crystal; space group; system; functional; result
FePtPdNi; Pmmm; ε_[010] = +2%, uniaxial; WC; "DOS near E_F (about ±0.2 eV) 0.871 states/eV per atom; average Fermi velocity 3.107 10⁵ m/s; spin polarisation in the vicinity of the Fermi level -53.29 %; maximum atom-resolved spin moment 3.158 μ_B"
HfTi3Si4; Pmm2; -; LAK; DOS near E_F (about ±0.2 eV) 0.498 states/eV per atom
FeCoMnNi; Pmmm; using the FeCoPtNi cell parameters; DFT (LDA); "DOS near E_F (about ±0.2 eV) 1.782 states/eV per atom; average Fermi velocity 2.139 10⁵ m/s; spin polarisation in the vicinity of the Fermi level 23.82 %; maximum atom-resolved spin moment 1.994 μ_B"
Ti6GaSb; P-6m2; external pressure of 2.5 GPa; DFT-PBE; DOS near E_F (about ±0.2 eV) 1.012 states/eV per atom